When CaLaZn(PO4)F4 [I-4] is calculated with HSE06, the calculated band gap E_g is 6.44 eV.
When the platinum aluminum fluoride PtAl7F24 [P-1] is calculated with r2SCAN0, the calculated band gap E_g is 4.28 eV.
When Zr2Cu2Ga3 [Cmcm] is calculated with r2SCAN, the calculated band gap E_g is 0.00 eV.
We ran r2SCAN on zircon-type CaCrO4 and found that its calculated band gap E_g is 2.60 eV.